compound	symmetry	functional	result
Pb2Cs2Cl3IBr2	#25	PBEsol	mean distance from I to its 2 nearest neighbours 3.078 Å
Cs2PbSnI4Br2	Pmmm	PBEsol	mean distance from I to its 2 nearest neighbours 3.053 Å
Bi4I3Br	Cm	r²SCAN+D3(BJ)	mean distance from I to its 2 nearest neighbours 3.111 Å; mean distance from Br to its 2 nearest neighbours 2.939 Å
SnPbCs2IBr5	#47	PBEsol	mean distance from I to its 2 nearest neighbours 3.023 Å